At the r2SCAN meta-GGA level, Mg2Hf4Zr (Cmmm, orthorhombic) shows a unscreened plasma energy of free electrons of 3.46 eV, a least unscreened plasma energy over polarisations of 2.60 eV, a lowest plasmon of 15.33 eV, a plasmonic quality −ε1/ε2 at 633 nm of 0.43, a sunlight absorbed by an opaque piece of 36 % and a daylight through a 10 nm film of 24 %.
According to r2SCAN meta-GGA, HfTaB2 (Amm2, orthorhombic) has a mean Bader basin volume (Hf) of 12.4 Å³, a mean Bader basin volume (Ta) of 14.7 Å³ and a mean Bader basin volume (B) of 10.5 Å³.
According to r2SCAN with spin–orbit coupling, RbKGeS3 (C2/m, monoclinic) has a valence spin splitting of 0.00 meV, a valence spin splitting coefficient α of 0.00 eV Å, a conduction spin splitting of 0.00 meV and a conduction spin splitting coefficient α of 0.00 eV Å.
At the r2SCAN meta-GGA level, LaRhAs (P-6m2, hexagonal) shows a nearest neighbours (Rh–As) of 2.47 Å and a nearest neighbours (La–Rh) of 3.24 Å.
According to r2SCAN+rVV10, CuGa2Te3I (Cm, monoclinic) has an electrons per atom (filled shells, Cu 3d) of 9.8, a band centre from the valence band top (filled shells, Cu 3d) of -2.17 eV, an electrons per atom (filled shells, Ga 4s) of 1.2, a band centre from the valence band top (filled shells, Ga 4s) of -7.57 eV, an electrons per atom (filled shells, Ga 4p) of 1.9 and an electrons per atom (filled shells, Te 5s) of 1.7.
According to r2SCAN+U, TlMnMoO6 (P312, trigonal) has a net moment of 0.36 μB per atom.
According to r2SCAN meta-GGA, Pu2O5 (C2/c, monoclinic) has a nearest neighbours (Pu–O) of 1.84 Å.
At the r2SCAN meta-GGA level, GdCrON (Pca2_1, orthorhombic) shows a volume of 13.4 Å³ per atom.
According to r2SCAN+U, BiCr2GeO8 (Cmmm, orthorhombic) has a net moment of 0.42 μB per atom.
At the r2SCAN meta-GGA level, Zr5Zn4In (P4/mmm, tetragonal) shows a bulk modulus of 110 GPa.
At the r2SCAN meta-GGA level, Ba3Bi2RuO9 (P-3c1) shows an electrons per atom (filled shells, Ba 5p) of 5.9, a band centre from the Fermi level (filled shells, Ba 5p) of -11.97 eV, an electrons per atom (filled shells, Bi 6s) of 1.5, a band centre from the Fermi level (filled shells, Bi 6s) of -8.62 eV, an electrons per atom (filled shells, Bi 6p) of 1.2 and a band centre from the Fermi level (filled shells, Bi 6p) of -4.90 eV.
According to r2SCAN+rVV10, K2Cd3Te4 (Pnma) has an electron density of states mass of 0.19 m_e, an effective density of conduction states at 300 K of 2.1e+18 per cm³, a distance to the next conduction band of 0.54 eV, a hole mass of 1.4 m_e, a hole density of states mass of 1.6 m_e and an effective density of valence states at 300 K of 5.1e+19 per cm³.
According to r2SCAN meta-GGA, YAg5Zn2 (Immm) has a permittivity at 633 nm (ε1) of -15 and a permittivity at 633 nm (ε2) of 9.6.
According to r2SCAN meta-GGA, TaCoIrZn (F-43m, cubic) has an interband ε2 (3 eV) of 21 and an interband ε2 (5 eV) of 11.
According to r2SCAN+rVV10, C8H8AgF3N4O3S (P-1, triclinic) has an energy above hull of 277 meV/atom, a cohesive energy of 4.66 eV/atom and a density of 2.36 g/cm³.
According to r2SCAN+rVV10 shifted to the HSE06 gap, (NH4)4HgBr6 (P4/mnc, tetragonal) has an onset of direct absorption at 1 per μm of 3.55 eV, a theoretical onset above band gap of 0.32 eV, an onset of direct absorption at 10 per μm of 3.99 eV, a direct absorption at 589 nm of 0.00 per μm and an efficiency of an ideal solar cell 0.5 μm thick by direct absorption of 1.1 %.